{"compound": "NH2NH adsorbed on the Ru(0001) surface with 1.9 preadsorbed EtCp ligands per nm²", "system": "A = 1.59 nm²", "method": "r2SCAN+rVV10//rev-vdW-DF2", "remark": "the same calculation in rev-vdW-DF2 missed its lab check on clean surfaces", "ΔE_form (ref. NH3(g) and H2(g)) [eV]": 0.49}
{"compound": "substrate-free ZrO2 film 6 cation layers thick, cut parallel to the (001) plane of the monoclinic P21/c crystal", "system": "double-sided HF adsorption, 1 per side per 27 Å² cell", "method": "PBEsol on r2SCAN+rVV10 geometries", "remark": "not checked against measurements; sensitive to the arrangement of H", "absolute electrostatic potential energy difference between the vacuum regions on either side of the slab [eV]": 0.00}
{"compound": "gas-phase reaction Al(C2H5)2(dmap) → Al(C2H5)2 + dmap", "system": "dmap: 1-dimethylamino-2-propoxide", "method": "rev-vdW-DF2//PBE0-D3(BJ)", "remark": "not checked against measurements", "298 K enthalpy of reaction [kJ mol⁻¹]": 502.9}
{"compound": "β-ZrF4(100)", "system": "reaction Zr(HCOO)* + 3 F* → Zr vacancy + ZrF3(HCOO)(g) at a top Zr atom (originally bonded to 6 F), 1.54 nm² cell", "method": "r2SCAN+rVV10", "remark": "not checked against measurements", "ΔE_des of the etch product [eV]": 4.17}
{"compound": "Rh(110)/w-AlN(0001)/Rh(110) capacitor in short circuit", "system": "8 cation planes thick, fcc Rh strained to fit the film, abrupt single-domain model, at the interface that the polarization points away from", "method": "r2SCAN+rVV10", "remark": "not checked against measurements", "height of the first electrode layer above the film's outermost cations [Å]": 2.42, "interface-plane rumpling on the electrode side [Å]": 0.18, "net charge of the nearer electrode half by Bader partitioning, normalised to interface area [e/nm²]": 1.90, "⟨q_Bader⟩ of the film's outermost N atoms [e]": -2.03, "furthest extent of the film's nitrogen beyond its last cation layer towards the electrode [Å]": 0.57}
{"compound": "gaseous tetraethoxozirconium (Zr(OEt)4)", "system": "C atom (bonded to 2 H, O and C; one of 4 alike), isolated molecule", "method": "r2SCAN on r2SCAN+rVV10 geometries", "Bader charge on C in the ground state [e]": 0.59, "q_Bader(C) with the core hole (hole charge included) [e]": -0.52}
{"compound": "O vacancy with 2 of its neighboring O swapped for 2 N, near the a-Al2O3/a-InGaZnO4 interface", "system": "d_int = 0.7 Å (in a-InGaZnO4, from interface #2)", "method": "HSE06", "remark": "one site in one model; the defect moves or rebonds away from this site", "net spin magnetic moment in charge state +1 [Bohr magnetons]": 1, "largest atomic Hirshfeld spin population, on N, charge state +1 [Bohr magnetons]": 0.72}
{"compound": "Ta3N5", "space_group": "Cmcm, No. 63", "system": "interstitial W atom (W_i)", "method": "r²SCAN", "nearest-neighbour W–N distance, charge state +6 [Å]": 1.99, "nearest-neighbour W–N distance, charge state +3 [Å]": 2.15, "nearest-neighbour W–N distance, charge state +2 [Å]": 2.16}
{"compound": "*SiF2I → *SiF2 + *I on NbSi2(10-12) (Si-terminated)", "method": "rev-vdW-DF2", "TS Si···I distance (bond cleavage) [Å]": 3.67, "transition-state imaginary-mode wavenumber with immobile slab atoms, sign dropped [cm^-1]": 17, "net adsorbate charge at the transition state from Bader analysis [e]": -0.52, "ZPE difference between transition state and initial state [eV]": -0.01}
{"compound": "the (321) twin boundary in rutile SnO2", "method": "HSE06", "remark": "not checked against measurements", "excess energy of the grain boundary per unit area [J m-2]": 1.315}
{"compound": "wurtzite CdSe", "system": "Ti substituting for Cd (TiCd)", "method": "r2SCAN+rVV10", "nearest-neighbour Ti–Se distance, charge state 0 [Å]": 2.57, "off-center distance of the Ti dopant, charge state 0 [Å]": 0.03}
{"compound": "interstitial H in amorphous InGaZnO4 of low density (4.75 g/cm³)", "system": "mean over sites", "method": "DD-PBE0", "remark": "a learned potential made the glass; not checked against measurements; leaves out levels buried in the valence band, so may be too shallow; some of its traps are shallow in r2SCAN, and may ionise in a larger cell", "filled Kohn-Sham defect level relative to the conduction band minimum (charge -1, as a hydroxyl beside two trapped electrons) [eV]": -2.17}
{"compound": "bare Cu(111) versus amorphous SiO2 with 4.1 OH per nm²", "system": "initial uptake of RuO4 after the inhibitor trimethoxy(phenyl)silane (100 Pa; a layer with a one-molecule gap in each cell wherever it stays), precursor at 10 Pa", "method": "transition-state theory on rev-vdW-DF2//r2SCAN+rVV10 (no better than guessing on published processes)", "remark": "this method missed its lab check on sticking probabilities; first steps on ideal surfaces, not a film's selectivity; one patch of a glass that a learned potential made; the limits are for a further step that takes 1 s or no time; the slab has a lower form; this approach missed its lab check on selectivity; uptake on Cu(111) may be too high", "lower limit of the common logarithm of the Cu(111)-to-SiO2 uptake-rate ratio at 150 °C": 12.2, "lower limit of the common logarithm of the Cu(111)-to-SiO2 uptake-rate ratio at 250 °C": 10.7, "lower limit of the common logarithm of the Cu(111)-to-SiO2 uptake-rate ratio at 350 °C": 9.6, "log10(uptake rate on Cu(111) / uptake rate on SiO2) at 150 °C, upper limit": 24.7, "log10(uptake rate on Cu(111) / uptake rate on SiO2) at 250 °C, upper limit": 23.1, "log10(uptake rate on Cu(111) / uptake rate on SiO2) at 350 °C, upper limit": 21.9}
{"compound": "SiH3SiHSiH3 adsorbed on Si-terminated MnP-type RhSi(011) (axes b < a < c)", "method": "rev-vdW-DF2", "remark": "an adsorbate has partly split", "shortest Si–Rh bond length between adsorbate and surface [Å]": 2.38, "shortest Si_ads–Si_surf distance [Å]": 2.54, "shortest H–Rh bond length between adsorbate and surface [Å]": 1.70, "shortest H–Si bond length between adsorbate and surface [Å]": 1.78, "r_max(Si–H), adsorbate-internal bonds [Å]": 1.76, "d_max(Si-Si) within the adsorbate [Å]": 2.87}
{"compound": "an isolated pair of neutral N and Ne atoms", "system": "lowest electronic state found, relative to the separate atoms", "method": "scalar-relativistic Hartree-Fock", "remark": "not checked against measurements", "interatomic potential at 0.07 Å [eV]": 9173.7, "interatomic potential at 0.1 Å [eV]": 5470.5, "interatomic potential at 0.125 Å [eV]": 3838.9, "interatomic potential at 0.15 Å [eV]": 2819.6, "interatomic potential at 0.2 Å [eV]": 1685.5, "interatomic potential at 0.25 Å [eV]": 1115.1}
{"compound": "(100) germanium with a 2×1 dimer reconstruction and every dimer atom singly Br-terminated", "system": "etch step (*Ge)2(*GeBr)GeBr + HBr(g) → (*Ge)2GeBr2 + *GeHBr (HBr breaking the Ge-Ge dimer bond), in-plane cell area of 1.28 nm²", "method": "r2SCAN+rVV10", "ZPE correction to the activation energy from the adsorbed state [eV]": -0.07, "ΔZPE (separated reactants → TS) [eV]": -0.06, "change in zero-point energy upon adsorption, before reaction [eV]": 0.01, "ZPE correction to the reaction energy (separated reactants → product) [eV]": 0.06}